CuKF<sub>2</sub> [#166] by SevenNet-l3i5 (machine-learned potential) => enthalpy of formation -1.96 eV/atom
ordered Hg<sub>0.2</sub>Mg<sub>0.8</sub>S<sub>0.2</sub>Te<sub>0.8</sub> [#160] by DFT-LDA (remark: doubtful: it includes the strain energy of another functional's geometry) => enthalpy of formation -0.78 eV/atom
AlZnCl<sub>4</sub> [#2] by r2SCAN+D3(BJ) => enthalpy of formation -1.54 eV/atom
ScAlTa2O8 [Imm2] by r²SCAN => enthalpy of formation -3.32 eV/atom
ordered Sc<sub>3</sub>Si<sub>0.5</sub>Ge<sub>0.5</sub>C [#225] by TPSS => enthalpy of formation -0.81 eV/atom
CaAg2SiSe4 [I222] by GGA-PBEsol => enthalpy of formation -0.66 eV/atom
TaNiF<sub>6</sub> [#225] by r²SCAN => enthalpy of formation -2.83 eV/atom
Ge2BiSbSe5 [Cm] by MS-B86bl => enthalpy of formation -0.17 eV/atom
ordered In<sub>0.75</sub>Al<sub>0.25</sub>As<sub>0.5</sub>Sb<sub>0.5</sub> [#35] by GGA-PBEsol => enthalpy of formation -0.14 eV/atom
GaWO4F [P4/nmm] by r²SCAN => enthalpy of formation -2.32 eV/atom
HgAsP [#160] by MACE-MPA-0 (machine-learned potential) (remark: doubtful: it relaxed to a cell whose proportions differ from the given one's by over 8%) => enthalpy of formation 0.04 eV/atom
Ga<sub>2</sub>Ru<sub>2</sub>Ge [#164] by DFT-LDA => enthalpy of formation -0.21 eV/atom
InBiTa2O8 [P-1] by MACE-MPA-0 (machine-learned potential) => enthalpy of formation -2.45 eV/atom
Al<sub>4</sub>PtRh<sub>3</sub> [#123] by GGA-PBEsol => enthalpy of formation -1.04 eV/atom
ordered Ba<sub>0.5</sub>Sr<sub>0.5</sub>Mg [#123] by MACE-MPA-0 (machine-learned potential) => enthalpy of formation -0.05 eV/atom
InNb<sub>5</sub> [#189] by GGA-PBEsol => enthalpy of formation 0.21 eV/atom
Zn<sub>2</sub>Sn<sub>3</sub>Mg<sub>3</sub>O<sub>8</sub> [#99] by r²SCAN => enthalpy of formation -1.79 eV/atom
Sn<sub>4</sub>Ge<sub>7</sub>Pb [#156] by SOGGA => enthalpy of formation 0.13 eV/atom
PtMo<sub>2</sub>Ta [#131] by r2SCAN+D3(BJ)-ATM+SOC (remark: doubtful: it includes the strain energy of another functional's geometry) => enthalpy of formation -0.22 eV/atom
CoTi<sub>3</sub>Zr<sub>3</sub>Se<sub>2</sub> [#189] by HSE (remark: doubtful: it includes the strain energy of another functional's geometry) => enthalpy of formation -0.76 eV/atom
Sn<sub>2</sub>Co<sub>2</sub>Ni [#187] by r²SCAN (remark: not the ground state) => enthalpy of formation 0.04 eV/atom
In<sub>5</sub>P<sub>2</sub>AsNSb [#8] by r²SCAN => enthalpy of formation -0.18 eV/atom
Zn<sub>2</sub>CdS<sub>2</sub>Se [#119] by DFT-LDA => enthalpy of formation -0.76 eV/atom
Ga<sub>4</sub>InAlP<sub>2</sub>As<sub>4</sub> [#21] by PBEsol+D3 => enthalpy of formation -0.33 eV/atom
Ta4Ni3 [P6/mmm] by DFT-LDA (remark: doubtful: it includes the strain energy of another functional's geometry) => enthalpy of formation -0.22 eV/atom
GeTe3 [P4/mmm] by HSE (remark: doubtful: it includes the strain energy of another functional's geometry) => enthalpy of formation 0.10 eV/atom
ordered Hf<sub>0.5</sub>Zr<sub>0.5</sub>WV<sub>2</sub>Ge<sub>2</sub> [#107] by vdW-DF3-opt2 => enthalpy of formation -0.34 eV/atom
V2STe3 [P-3m1] by HSE (remark: doubtful: it includes the strain energy of another functional's geometry) => enthalpy of formation -0.58 eV/atom
Al<sub>7</sub>P<sub>4</sub>Sb<sub>3</sub> [#146] by SevenNet-l3i5 (machine-learned potential) => enthalpy of formation -0.39 eV/atom
FeMoV<sub>2</sub> [#225] by HSE => enthalpy of formation 0.14 eV/atom
MnGa<sub>2</sub>O<sub>4</sub> (manganese gallate) [#82] by AM05 (remark: doubtful: it includes the strain energy of another functional's geometry) => enthalpy of formation -1.56 eV/atom
TiHfSi [#69] by PET-OMat-S (machine-learned potential) => enthalpy of formation -0.67 eV/atom